Calculated properties

Calculations on O incorporated on the S sublattice in rhombohedral In1 S1 Ti2 (space group R3m, rhombohedral) (1/7 substitution) with HSEsol yield a N(E) within ~0.4 eV of E$_{F}$ of 0.472 states/eV per atom. Calculations on Bi3Sb2S (space group C2/m) with HSE06 yield a N(E) within ~0.4 eV of E$_{F}$ of 0.407 states/eV per atom. Calculations on tetragonal Co1 Hf2 Ni3 Si4 (space group P-4m2, tetragonal) with MS-PBEl yield a N(E) within ~0.4 eV of E$_{F}$ of 0.499 states/eV per atom, a spin polarization near E$_{F}$ of 9.12 % and a largest on-site spin moment of 0.766 μB. Calculations on In substituting for Si in Fe3Si (space group Fm-3m) (25% In) with mBEEF yield a N(E) within ~0.4 eV of E$_{F}$ of 0.766 states/eV per atom and a spin polarization near E$_{F}$ of -40.48 %. With r2SCAN, we obtain for O incorporated on the N sublattice (next to 3 Cr and 3 Ti) in monoclinic Cr1 Mo2 N4 Ti1 (space group Cm, monoclinic) (1/16 substitution) a N(E) within ~0.4 eV of E$_{F}$ of 0.371 states/eV per atom, a spin polarization near E$_{F}$ of -4.55 %, a total spin magnetic moment of the cell of 0.379 μB and a largest on-site spin moment of 2.359 μB. With PBEsol, we obtain for Bi incorporated on the Po sublattice in cubic Po1 Y1 (space group Fm-3m, cubic) (with 25% bismuth) a N(E) within ~0.4 eV of E$_{F}$ of 0.557 states/eV per atom. Calculations on BaSbAs (space group P3m1) with r2SCAN+rVV10 yield a N(E) within ~0.4 eV of E$_{F}$ of 0.280 states/eV per atom. With v2-sregTM, we obtain for the neutral Ti vacancy (5-fold site) in hexagonal As3 Ti5 (space group P6$_{3}$/mcm, hexagonal) (calculated in a cell of 32 atoms) a N(E) within ~0.4 eV of E$_{F}$ of 0.790 states/eV per atom. With HSE06, we obtain for a neutral native Al interstitial in orthorhombic Al1 Mg1 Pt1 (space group Pnma, orthorhombic) (calculated in a cell of 24 atoms) a N(E) within ~0.4 eV of E$_{F}$ of 0.271 states/eV per atom. With HSE06, we obtain for O incorporated on the N sublattice (site 3 of 3) in monoclinic As1 Ga2 N1 (space group Pm, monoclinic) (1/6 substitution) a N(E) within ~0.4 eV of E$_{F}$ of 0.115 states/eV per atom. Calculations on rhombohedral Ga4 La1 Ni1 Rh2 (space group R-3m, rhombohedral) with SG4 yield a N(E) within ~0.4 eV of E$_{F}$ of 0.481 states/eV per atom. Calculations on Hf incorporated on the Ti sublattice in tetragonal Al4 Cu1 Ti1 (space group I4/mmm, tetragonal) (1/4 substitution) with LDA yield a N(E) within ~0.4 eV of E$_{F}$ of 0.804 states/eV per atom. With r2SCAN, we obtain for the neutral Al vacancy (site 1 of 2) in trigonal Al2 In2 N3 P1 (space group P3m1, trigonal) (calculated in a cell of 32 atoms) a N(E) within ~0.4 eV of E$_{F}$ of 0.194 states/eV per atom. With PBEsol, we obtain for cubic Cr2 V1 (space group Fd-3m, cubic) a N(E) within ~0.4 eV of E$_{F}$ of 1.240 states/eV per atom. Calculations on Mn incorporated on the Ru sublattice in rutile ruthenia (1/8 substitution) with WC yield a N(E) within ~0.4 eV of E$_{F}$ of 0.663 states/eV per atom, a spin polarization near E$_{F}$ of 3.65 % and a largest on-site spin moment of 2.424 μB. Calculations on Cd substituting for Au in BaMg2AuSi (space group I4mm) (1 in 5) with r2SCAN+SOC yield a N(E) within ~0.4 eV of E$_{F}$ of 0.389 states/eV per atom. Calculations on In incorporated on the Mg sublattice (next to 8 Mg and 4 Sc) in tetragonal Mg5 Sc4 (space group I4/mmm, tetragonal) (with 10% indium) with r2SCAN yield a N(E) within ~0.4 eV of E$_{F}$ of 0.887 states/eV per atom. Calculations on Cd substituting for Cu (site 1 of 2) in Cu3AsS3Se (space group Cm) (1 in 12) with LDA yield a N(E) within ~0.4 eV of E$_{F}$ of 0.325 states/eV per atom. Calculations on W incorporated on the Zr sublattice (next to 4 Au, 4 In and 4 Zr) in tetragonal Au2 In1 Zr3 (space group P4/mmm, tetragonal) (1/12 substitution) with HSE06 yield a N(E) within ~0.4 eV of E$_{F}$ of 0.708 states/eV per atom. With r2SCAN+rVV10, we obtain for hexagonal Al1 B1 Ni3 Y1 (space group P6/mmm, hexagonal) a N(E) within ~0.4 eV of E$_{F}$ of 0.539 states/eV per atom. Calculations on a neutral In-on-Sc antisite in ScRhIn5 (space group P4/mmm) (28-atom cell) with r2SCAN+D3(BJ) yield a N(E) within ~0.4 eV of E$_{F}$ of 0.356 states/eV per atom. With LDA, we obtain for the neutral Ge vacancy (site 6 of 13) in monoclinic Ge13 Sn3 (space group Cm, monoclinic) (calculated in a cell of 48 atoms) a N(E) within ~0.4 eV of E$_{F}$ of 0.177 states/eV per atom. Calculations on the neutral Y vacancy in monoclinic Ag6 Mg1 Y1 (space group C2/m, monoclinic) (calculated in a cell of 32 atoms) with EV93 yield a N(E) within ~0.4 eV of E$_{F}$ of 0.400 states/eV per atom. Calculations on Cr substituting for Cu (site 1 of 2) in Cu3SbS4 (space group Pmn21) (1 in 12) with HSE06 (remark: doubtful: the cell isn't fully relaxed) yield a N(E) within ~0.4 eV of E$_{F}$ of 0.114 states/eV per atom.